r2SCAN+rVV10 predicts that a 2D sheet of AsSnTe₃ [R3m, No. 160] (thickness 1 layer) has a cleavage energy E_cl of 0.36 J/m2.
DFT (r2SCAN) predicts that GeMgPd₄Pt [P4/mmm, No. 123] has a V/N of 15.8 Å³/atom.
LDA+U gives the CaPZn(001) surface [C2/m, No. 12] (6.3 Å thick film) (remark: doubtful: it includes the strain energy of another functional's geometry) a surface energy of 0.62 J/m2.
r2SCAN+D3(BJ) gives a 2D sheet of IO₂Ta [Cmcm, No. 63] (layer count 2) a cleavage energy E_cl of 0.27 J/m2.
DFT (r2SCAN) gives neutral Ge_Si (site 5 of 10) in GeSi₁₀Sn [P3m1, No. 156] (48-atom supercell) an average outward displacement of the defect's nearest neighbors of 0.030 Å and a maximum host-atom displacement of 0.034 Å.
SevenNet-l3i5+D3(BJ) (machine-learned potential) gives FIrS [P3m1, No. 156] an elastic stiffness constant C44 of 7.43 GPa and a Hill-averaged Poisson ratio of 0.378.
r2SCAN+rVV10 predicts that neutral Vac_Fe in FeNi₆Rh [P4/mmm, No. 123] (32-atom supercell) has a mean density of states in a window of roughly ±0.4 eV centred on E_F of 0.967 states/eV per atom, a spin polarization P close to the Fermi level of -68.17 %, a cell spin magnetic moment of 32.2 μB and a largest local magnetic moment (spin contribution) of 3.219 μB.
DFT (PBEsol) gives neutral Vac_Ta in C₅Ta₂Ti₂W [R3̄m, No. 166] (40-atom supercell) a mean density of states in a window of roughly ±0.4 eV centred on E_F of 0.283 states/eV per atom.
DFT (r2SCAN) predicts that the Ni₂Pt(001) surface [I4₁/amd, No. 141] (5.5 Å thick film) (remark: doubtful) has a spin polarization P close to the Fermi level of -73.20 %.
DFT (LDA) predicts that MnCdAl4O8 [F-43m] has a V/N of 9.9 Å³/atom.
hybrid DFT (HSE06) gives the (101) surface of IrCoGe4 [P4/mmm] (6.6 Å film) a work function φ of 4.82 eV.
DFT (r2SCAN) gives the CuSc₃Si₂Zn₃(101̄0) surface [P6̄2m, No. 189] (16.6 Å thick film) a calculated bandgap energy of 0.00 eV.
MACE-MPA-0 (machine-learned potential) predicts that Pd5Au [C2/m] has a V/N of 15.9 Å³/atom.
DFT (PBEsol) predicts that the Cu₂S₃SiTeZn(010) surface [Cm, No. 8] (11.3 Å thick film) has a surface energy of 0.49 J/m2.
hybrid DFT (HSE06) predicts that ordered Mg₀.₂₅Cd₀.₇₅O [Cmmm, No. 65] (remark: doubtful: it includes the strain energy of another functional's geometry) has an E_f of -1.42 eV per atom.
DFT (r2SCAN) predicts that the monoclinic double perovskite InNbO₆Sr₂(010) surface (5.8 Å thick film) has an ionization potential (IP) of 5.10 eV.
HISS predicts that the Hf₂MoN₂Ti(010) surface [Amm2, No. 38] (11.2 Å thick film) has a work function φ of 3.75 eV.
DFT (r2SCAN) predicts that PtPd9Zn2 [P4/mmm] has a mean density of states in a window of roughly ±0.4 eV centred on E_F of 1.049 states/eV per atom.
DFT (r2SCAN) predicts that W_Mo in MoNi₅ [F4̄3m, No. 216] (substitution level 1/4) has a mean density of states in a window of roughly ±0.4 eV centred on E_F of 0.911 states/eV per atom.
hybrid DFT (HSE06) predicts that Se_P in ordered Hf₀.₅Zr₀.₅As₀.₅P₀.₅ [P6̄m2, No. 187] (substitution level 1/8) has a mean density of states in a window of roughly ±0.4 eV centred on E_F of 0.241 states/eV per atom.
SevenNet-0 (machine-learned potential) predicts that neutral Vac_As in AlAsC₂Nb₄ [P6̄m2, No. 187] (32-atom cell, chemical potentials of the pure elements) has an E_form of 1.24 eV.
r2SCAN+rVV10 predicts that the (010) surface of La2NiPtO6 [P21/c] (8.5 Å film) has a net spin moment of 0.27 μ_B/atom.
DFT (r2SCAN) predicts that neutral Sn_I in Cl₂Cs₂I₂Sn [I4/mmm, No. 139] (35-atom supercell) has a cell spin magnetic moment of 3.002 μB.
BEEF-vdW gives ordered Hf₂.₅Ti₁.₅Zn [Amm2, No. 38] (remark: doubtful: it includes the strain energy of another functional's geometry) an E_f of -0.03 eV per atom.